DD-RSH-CAM, as a correction to r2SCAN run on MgAl2GeN4 in Pmn21, (010) surface (remark: about 0.5 eV less on a face of like energy) finished: DD-RSH-CAM ionization potential of the most stable surface = 6.81 eV, electron affinity (EA) from the DD-RSH-CAM hybrid functional = 1.15 eV